DFT results

monoclinic HfO2 (P2_1/c, monoclinic), hydrogen interstitial adjacent to a lanthanum substitutional on hafnium, μ_tot(q = +1) = 1 μB, μ_tot(q = 0) = 0 μB, q = 0 in a metastable atomic configuration
functional: r²SCAN
remark: one charge would lose its carrier to a band; this method missed its lab check
E(+/0) - E_VBM: -0.03 eV
E_CBM - E(+/0): 4.61 eV

clean GaAs(001) with the β2(2×4) reconstruction, reaction H2O(g) → OH* + H* (dissociative adsorption) at the two atoms of one dimer (bare As and bare As), dimer in the top layer, surface cell of 2.55 nm²
functional: r2SCAN+rVV10
remark: not checked against measurements
binding energy before reaction (negative if bound): -0.89 eV
energy of the product relative to the separated reactants: 1.06 eV

gas-phase reaction Ru(C2H5)Cp(CO)2 + cyclo[OSiH2OSiH2OSiH2] → Ru(OSiH2OSiH2OSiH2CH2CH3)Cp(CO)2, second reactant: a molecular model of a siloxane ring of three Si; surface modeled: silica
functional: transition-state theory with Eckart tunneling on r2SCAN-D4//ωB97X-D3(BJ)
remark: not checked against measurements; part of the path wasn't followed, so the barrier may be higher
base-10 logarithm of the limiting high-pressure rate constant k_∞ in cm³ molecule⁻¹ s⁻¹ at 100 °C: -50.3
base-10 logarithm of the limiting high-pressure rate constant k_∞ in cm³ molecule⁻¹ s⁻¹ at 200 °C: -43.0
base-10 logarithm of the limiting high-pressure rate constant k_∞ in cm³ molecule⁻¹ s⁻¹ at 300 °C: -38.2
base-10 logarithm of the limiting high-pressure rate constant k_∞ in cm³ molecule⁻¹ s⁻¹ at 400 °C: -34.8

Co(0001) (clean surface), MoCl5 adsorbed on a full inhibitor layer of acetylacetone (enol) (bound by Hacac → C5H7O2* + ½ H2; 2.7 per nm²), 1.47 nm² surface unit cell
functional: transition-state theory on r2SCAN+rVV10
remark: not checked against measurements; each molecule is taken to wait as the bound ion; the adsorbed precursor is ionized, so this holds only at about one per cell; the inhibitors move aside, over an unknown barrier; with estimated vibrations
Arrhenius desorption activation energy of the intact molecule at 400 °C: 1.94 eV
log10 of the pre-exponential factor for molecular desorption in s⁻¹ at 400 °C: 16.8
log10 of the molecular desorption rate constant in s⁻¹ at 250 °C: -1.9
log10 of the molecular desorption rate constant in s⁻¹ at 400 °C: 2.3
log10 of the molecular desorption rate constant in s⁻¹ at 550 °C: 4.9

O vacancy near the SiO2/Si0.5Ge0.5(001) interface, with Si0.5Ge0.5 strained to Si, layer: amorphous SiO2, distance from interface 2: 2.1 Å, bonded atoms: 2 Si
functional: HSE06
remark: one site in one model; the defect moves or rebonds away from this site; this method missed its lab check
effective correlation energy U (negative for negative-U behavior), charge state +1: -0.88 eV

antipolar orthorhombic (Pbca) ZrO2 with Ce on 6.25% of the cation sites, clamped to the polar phase's (001) plane at -2% biaxial strain, in its own lowest orientation, one quasi-random Zr30Ce2O64 cell
functional: LDA
remark: not checked against measurements
energy relative to the polar o-phase (Pca2_1) film: -39.1 meV per formula unit

amorphous InGaZnO_x (In/Ga/Zn molar ratio 1/2/1), O atom (bonded to 1 Ga and 2 Zn at 1.82 to 1.90 Å), defect-free quenched configuration #1
functional: HSE06 on r2SCAN geometries
remark: such values missed their lab check; a learned potential made the glass
electric quadrupole coupling constant C_Q of the O-17 nucleus: 5.21 MHz

gaseous IrCl3(OH)⁺, singlet, cation of: trichloro(hydroxo)iridium
functional: ωB97X-D3(BJ)
net Hirshfeld charge on the Ir atom: 0.61 e
algebraically smallest Hirshfeld charge of an individual chlorine atom: 0.04 e
highest net charge on an individual chlorine atom from Hirshfeld population analysis: 0.13 e
q_Hirshfeld(OH): 0.09 e

the gas-phase ion-pair formation e⁻ + SiCpCl2 → SiCpCl⁺ + Cl⁻ + e⁻
functional: CCSD(T)//ωB97X-D3(BJ)
remark: not checked against measurements
thermochemical threshold at 0 K: 7.17 eV

adsorption structure of NH3 on bare, non-hydroxylated β-Si3N4(10-10), molecular adsorption, coverage 0.76 nm⁻²
functional: r2SCAN+rVV10
remark: not checked against measurements
adsorption energy E_ads (negative = exothermic): -2.19 eV

second transition state in the aqueous oxidation of the Si-Si bond of Si(OSiH3)3-SiH3 (a cluster model of silicon under its native oxide) by HO2⁻, 3 further explicit waters, etchant at 1 mol/L, multistep oxidation; at this point: Si-O forms, Si-Si breaks, O-O breaks and H transfer
functional: ωB97M-V/SMD//B3LYP-D4
Si–Si(leaving group) Wiberg bond index: 0.63
intrinsic atomic orbital (IAO) charge on the Si center: 1.59 e
partial charge on the leaving silicon from intrinsic atomic orbital analysis: 0.35 e

reaction Ti(N(CH3)2)2Cl2(g) + 7 AlH3(N(CH3)3)(g) → Al3Ti(s) + 2 AlH2(N(CH3)2)(g) + 2 AlH2Cl(g) + 7 N(CH3)3(g) + 13/2 H2(g)
functional: r2SCAN+rVV10//rev-vdW-DF2
remark: this method missed its lab check, putting depositions too far uphill
ZPE-uncorrected reaction energy (electronic energies only): 3.45 eV
reaction free energy at 200 °C with each gas at 1 bar: -2.88 eV
reaction free energy at 300 °C with each gas at 1 bar: -4.07 eV
reaction free energy at 400 °C with each gas at 1 bar: -5.27 eV